DFT results

When D022 TaAl3 (space group I4/mmm) is calculated with GGA-PBEsol, the D(E) averaged from about 0.2 eV below to about 0.2 eV above E$_F$ is 0.158 states/eV per atom and the mean Fermi speed is 3.498 10⁵ m/s.
When ordered InP$_{0.6}$As$_{0.4}$ (space group #44) is calculated with GGA-PBEsol, the G$_H$ is 29.91 GPa, the E$_{Hill}$ is 77.31 GPa, the ν$_{VRH}$ is 0.292, the H$_V$ (empirical estimate) is 4.516 GPa, the isotropic aggregate V$_P$ is 4.459 km s⁻¹ and the aggregate shear-wave velocity V$_S$ is 2.416 km s⁻¹.
When CaF$_2$ (calcium fluoride) (space group #136) is calculated with PW91, the formation energy per atom is -3.92 eV/atom. Measurements on CaF2 (Fm-3m) find a formation enthalpy of -1228 kJ/mol (298 K).
We ran GGA-PBE on ordered Zr$_{0.5}$Hf$_{0.5}$N (space group #123) (using the ZrTiN$_2$ cell parameters) and found that its D(E) averaged from about 0.2 eV below to about 0.2 eV above E$_F$ is 0.274 states/eV per atom and its mean Fermi speed is 11.14 10⁵ m/s.
When tetragonal CsAuCl$_3$ perovskite is calculated with GGA-PBEsol (remark: without LO-TO splitting), the highest-frequency Γ mode without LO–TO splitting is 335 cm-1.
We ran MACE-MPA-0 (machine-learned potential) on HfNb$_3$N$_4$ (space group #187) and found that its elastic constant C$_{44}$ is 179.9 GPa.
When Mn2FeTe3 (space group R32) (-2.25% biaxial strain in the (0001) plane, other dimensions held) is calculated with LDA, the net spin moment is 1.45 μB per atom.
We ran GGA-PBE on ScCdInO4 (space group Imma) and found that its volume per atom is 14.0 Å^3/atom.
We ran r²SCAN on wurtzite gallium antimonide and found that its frequency of the lowest Γ-point optical mode (negative values denote imaginary frequencies) is 41.43 cm-1.
When Cu3S2Se (space group P-6m2) (+2.4% uniaxial strain along [0001], other dimensions held) is calculated with LDA, the D(E) averaged from about 0.4 eV below to about 0.4 eV above E$_F$ is 0.306 states/eV per atom, the strain energy per atom is 5.167 meV per atom and the applied uniaxial stress (σ > 0 for tension) is 3.942 GPa.
When L12 ScGa$_3$ is calculated with GGA-PBE, the D(E) averaged from about 0.2 eV below to about 0.2 eV above E$_F$ is 0.438 states/eV per atom.
When Sc2FeAl3 (space group R-3m) is calculated with r²SCAN+rVV10 (remark: doubtful), the volume per atom is 17.0 Å^3/atom.